Calculated properties

bare bixbyite Y2O3(111), reaction Y(CH3COO)* + CH3COOH(g) → Y(CH3COO)2* + H* (on O) at a top Y atom (originally bonded to 5 O), 1.94 nm² cell by r2SCAN+rVV10 (remark: not checked against measurements; a state may be metastable) => reaction energy of ligand uptake -2.14 eV
α-AlF3(01-12) at its sixfold site, reaction Al* + en(g) → Al(en)* (en = ethylenediamine) at a top Al atom (originally bonded to 6 F), 1.92 nm² cell by rev-vdW-DF2//r2SCAN+rVV10 (remark: not checked against measurements) => reaction energy of ligand uptake -3.64 eV
fluorinated monoclinic ZrO2(-111), with 18.0 F per nm², reaction Zr(CH3COO)* + F* + CH3COOH(g) → Zr(CH3COO)2* + HF(g) at a top Zr atom (originally bonded to 6 F; already out on the surface, 6.4 Å from its lattice site), in a rebuilt form of the surface, 1.33 nm² cell by HSE06-D3(BJ)//r2SCAN+rVV10 (remark: not checked against measurements; the surface has many rebuilt forms, and lower ones may exist; the surface is metastable, as it has a lower form) => reaction energy of ligand uptake -0.37 eV
SrF$_2$(111), reaction Sr* + CO(g) → Sr(CO)* at a top Sr atom (originally bonded to 7 F), 1.29 nm² supercell by RPBE//r2SCAN+rVV10 (remark: not checked against measurements) => reaction energy of ligand uptake -0.03 eV
a-SiO$_2$, 1.4 free OH per square nanometre, reaction Si(dmae)* + Hdmae(g) → Si(dmae)2* + H* (on O) (dmae = 2-dimethylaminoethoxide) at a top Si atom (originally bonded to 4 O), 1.45 nm² supercell by r2SCAN+rVV10 (remark: not checked against measurements; a state may be metastable; another Si also takes a fifth neighbour, which the equation doesn't show; one patch of a glass that a learned potential made; the site is in a strained three-membered ring; the surface is metastable, as it has a lower form) => reaction energy of ligand uptake -1.05 eV
a-ZrF$_4$, reaction Zr* + pyridine(g) → Zr(py)* (py = pyridine) at a top Zr atom (originally bonded to 6 F), 1.39 nm² supercell by ωB97M-V//r2SCAN+rVV10 (remark: not checked against measurements; one site of one small amorphous model) => reaction energy of ligand uptake -1.60 eV
clean bixbyite Sc$_2$O$_3$(111), reaction Sc(OCH3)* + CH3OH(g) → Sc(OCH3)2* + H* (on O) at a top Sc atom (originally bonded to 5 O), 1.67 nm² supercell by HSE06-D3(BJ)//r2SCAN+rVV10 (remark: not checked against measurements; a state may be metastable) => reaction energy of ligand uptake -1.35 eV
MgCl2(10-14), reaction Mg* + Cl* + CH3COOH(g) → Mg(CH3COO)* + HCl(g) at a top Mg atom (originally bonded to 5 Cl), 1.56 nm² cell by RPBE//r2SCAN+rVV10 (remark: not checked against measurements) => reaction energy of ligand uptake 0.28 eV
fluorinated α-Al2O3(0001), with 10.2 F per nm², reaction Al* + PEt3(g) → Al(PEt3)* at a top Al atom (originally bonded to 3 F and 3 O), in a rebuilt form of the surface, 1.37 nm² cell by r2SCAN+rVV10 (remark: not checked against measurements; the surface has many rebuilt forms, and lower ones may exist) => reaction energy of ligand uptake -2.33 eV
LaCl$_3$(10-10), reaction La(NMe2)2* + Cl* + HNMe2(g) → La(NMe2)3* + HCl(g) at a top La atom (originally bonded to 8 Cl), 1.96 nm² supercell by rev-vdW-DF2//r2SCAN+rVV10 (remark: not checked against measurements; a state may be metastable) => reaction energy of ligand uptake 1.84 eV
MnCl$_2$(10-14), reaction Mn* + PEt3(g) → Mn(PEt3)* at a top Mn atom (originally bonded to 5 Cl), 1.58 nm² supercell by HSE06-D3(BJ)//r2SCAN+rVV10 (remark: not checked against measurements) => reaction energy of ligand uptake -1.54 eV
HfF$_4$(100) with a single HfF$_4$ unit added, reaction HfI3* + F* + SiI4(g) → HfI4* + SiFI3(g) at the added Hf atom (originally bonded to 6 F), 1.52 nm² supercell by ωB97M-V//r2SCAN+rVV10 (remark: not checked against measurements) => reaction energy of ligand uptake 0.27 eV
InF$_3$(01-12), reaction In* + F* + Hacnac(g) → In(acnac)* + HF(g) (acnac = 4-iminopent-2-en-2-olate) at a top In atom (originally bonded to 6 F), 1.17 nm² supercell by r2SCAN+rVV10 (remark: not checked against measurements) => reaction energy of ligand uptake -0.46 eV
CuCl$_2$(001), reaction Cu* + Cl* + H(Me2amd)(g) → Cu(Me2amd)* + HCl(g) (Me2amd = N,N'-dimethylacetamidinate) at a top Cu atom (originally bonded to 4 Cl), 1.67 nm² supercell by RPBE//r2SCAN+rVV10 (remark: not checked against measurements; a ligand is more a radical than an anion; a lower magnetic state may exist; its electronic state is in doubt) => reaction energy of ligand uptake 1.69 eV
fluorinated (110)-oriented rutile SnO$_2$ with a surface fluorine concentration of 9.3 atoms nm⁻², reaction Sn(tfac)* + F* + Htfac(g) → Sn(tfac)2* + HF(g) (tfac = trifluoroacetylacetonate) at a top Sn atom (originally bonded to 5 O and 1 F), 1.29 nm² supercell by rev-vdW-DF2//r2SCAN+rVV10 (remark: not checked against measurements; a state may be metastable; sensitive to the slab's thickness) => reaction energy of ligand uptake 1.75 eV
YF$_3$(010), reaction Y(Me2amd)2* + F* + H(Me2amd)(g) → Y(Me2amd)3* + HF(g) (Me2amd = N,N'-dimethylacetamidinate) at a top Y atom (originally bonded to 8 F), 1.66 nm² supercell by r2SCAN+rVV10 (remark: not checked against measurements; a state may be metastable) => reaction energy of ligand uptake 2.53 eV
six-coordinated surface site of ScF$_3$(100), reaction Sc(OCH3)2* + F* + CH3OH(g) → Sc(OCH3)3* + HF(g) at a top Sc atom (originally bonded to 6 F), 1.62 nm² supercell by r2SCAN+rVV10 (remark: not checked against measurements) => reaction energy of ligand uptake 0.51 eV
CdF$_2$(111), reaction CdI* + F* + HI(g) → CdI2* + HF(g) at a top Cd atom (originally bonded to 7 F), 1.50 nm² supercell by r2SCAN+rVV10 (remark: not checked against measurements; a state may be metastable) => reaction energy of ligand uptake -1.05 eV
amorphous HfOF2, reaction Hf* + F* + HCOOH(g) → Hf(HCOO)* + HF(g) at a top Hf atom (originally bonded to 6 F), 1.39 nm² cell by ωB97M-V//r2SCAN+rVV10 (remark: not checked against measurements; one site of one small amorphous model) => reaction energy of ligand uptake -0.39 eV
CaF$_2$(111), reaction CaI* + F* + HI(g) → CaI2* + HF(g) at a top Ca atom (originally bonded to 7 F), 1.52 nm² supercell by HSE06-D3(BJ)//r2SCAN+rVV10 (remark: not checked against measurements; a state may be metastable) => reaction energy of ligand uptake -0.27 eV
bare h-La$_2$O$_3$(0001) slab, reaction LaCl3(CO)* + CO(g) → LaCl3(CO)2* at a top La atom (originally bonded to 6 O), 1.20 nm² supercell by RPBE//r2SCAN+rVV10 (remark: not checked against measurements; a state may be metastable; the last uptake includes an O atom's return to its site) => reaction energy of ligand uptake 0.48 eV
CuCl(110), reaction Cu(N2H4)* + N2H4(g) → Cu(N2H4)2* at a top Cu atom (originally bonded to 3 Cl), 1.60 nm² supercell by ωB97M-V//r2SCAN+rVV10 (remark: not checked against measurements; the whole slab distorted, so it may not be the real surface) => reaction energy of ligand uptake -1.18 eV
GaF$_3$(01-12) at its fivefold site, reaction Ga(NH2)2* + F* + NH3(g) → Ga(NH2)3* + HF(g) at a top Ga atom (originally bonded to 5 F), 2.01 nm² supercell by r2SCAN+rVV10 (remark: not checked against measurements; a state may be metastable) => reaction energy of ligand uptake 0.25 eV
amorphous HfF4, reaction Hf(OCH3)3* + F* + CH3OH(g) → Hf(OCH3)4* + HF(g) at a top Hf atom (originally bonded to 6 F), 1.39 nm² cell by HSE06-D3(BJ)//r2SCAN+rVV10 (remark: not checked against measurements; a state may be metastable; one site of one small amorphous model) => reaction energy of ligand uptake 0.50 eV
CoCl$_2$(10-14) with a single CoCl$_2$ unit added, reaction Co* + Cl* + CH3OH(g) → Co(OCH3)* + HCl(g) at the added Co atom (originally bonded to 4 Cl), 1.49 nm² supercell by rev-vdW-DF2//r2SCAN+rVV10 (remark: not checked against measurements; its electronic state is in doubt) => reaction energy of ligand uptake 0.22 eV
GaN(0001) with 0.75 ML F (relative to top-layer Ga), reaction Ga(NMe2)2* + F* + Ga(NMe2)3(g) → Ga(NMe2)3* + GaF(NMe2)2(g) at a top Ga atom (originally bonded to 3 N and 3 F), 1.40 nm² supercell by RPBE//r2SCAN+rVV10 (remark: not checked against measurements; a state may be metastable; includes a rearrangement of the surface; the polar slab has an unscreened field) => reaction energy of ligand uptake 1.54 eV
(111) crystal plane of beta-phase PbF$_2$, as a surface, reaction PbI* + F* + SiI4(g) → PbI2* + SiFI3(g) at a top Pb atom (originally bonded to 7 F), 1.35 nm² supercell by RPBE//r2SCAN+rVV10 (remark: not checked against measurements; may include a rearrangement of the surface) => reaction energy of ligand uptake -0.82 eV
CuBr(110), reaction Cu* + Br* + HCl(g) → CuCl* + HBr(g) at a top Cu atom (originally bonded to 3 Br), 1.78 nm² supercell by RPBE//r2SCAN+rVV10 (remark: not checked against measurements; the whole slab distorted, so it may not be the real surface) => reaction energy of ligand uptake 0.19 eV
surface-fluorinated bixbyite In$_2$O$_3$(111) (F coverage: 3.4 atoms/nm²), reaction In* + F* + H2O(g) → In(OH)* + HF(g) at a top In atom (originally bonded to 3 O and 3 F), 1.78 nm² supercell by RPBE//r2SCAN+rVV10 (remark: not checked against measurements) => reaction energy of ligand uptake 0.21 eV
CoF$_2$(110), reaction Co* + F* + Al(CH3)3(g) → Co(CH3)* + AlF(CH3)2(g) at a top Co atom (originally bonded to 5 F), 1.25 nm² supercell by rev-vdW-DF2//r2SCAN+rVV10 (remark: not checked against measurements; its electronic state is in doubt) => reaction energy of ligand uptake -0.15 eV